At the hybrid DFT (HSE06) level, the (11-20) surface of Sc4InSnC2 (P-6m2) (5.0 Å film) (remark: doubtful: it includes the strain energy of another functional's geometry) shows a surface energy per unit area of 1.6 J/m^2.